| crystal | space group | system | method | remark | surface energy per unit area [J/m²] |
|---|---|---|---|---|---|
| NiCdZnSn | P3m1 | (11-20) surface, d_slab = 6.3 Å | SevenNet-l3i5 (machine-learned potential) | - | 0.70 |
| ordered Ga0.5Al0.5P0.5Sb0.5 | P3m1 | (11-20) surface, d_slab = 8.2 Å | PET-MAD-S 1.6 (machine-learned potential) | - | 0.47 |
| NaNbSeS | P-6m2 | (11-20) surface, d_slab = 3.4 Å | DFT (PBE) | doubtful: it includes the strain energy of another functional's geometry | 0.84 |
| B2 CoAl | Pm-3m | (110) surface, 12.0 Å film | DFT (PBE) | doubtful: it includes the strain energy of another functional's geometry | 2.11 |
| HfVO4 | Cmmm | (010) surface, d_slab = 13.2 Å | DFT (PBEsol) | - | 0.62 |
| Ni2Au | C2/m | (100) surface, d_slab = 19.6 Å | DFT (PBE) | - | 0.91 |
| beta-Ge3N4 | P63/m | (0001) surface, 7.7 Å film | PET-OMAD-S (machine-learned potential) | - | 2.10 |
| PtCu2 | Immm | (001) surface, d_slab = 11.9 Å | DFT (PBE) | - | 1.40 |
| BiSc2N3 | Immm | (010) surface, d_slab = 9.6 Å | DFT (PBE) | - | 0.34 |
| ZrTaCN | R3m | (11-20) surface, d_slab = 6.4 Å | MS2 | doubtful: it includes the strain energy of another functional's geometry | 3.11 |
| ilmenite-type cobalt titanate | - | (0001) surface, d_slab = 4.6 Å | WC | doubtful: it includes the strain energy of another functional's geometry | 1.03 |
| CSi2N4 | P21/m | (010) surface, 5.5 Å film | DFT (PBE) | doubtful: it includes the strain energy of another functional's geometry | 0.77 |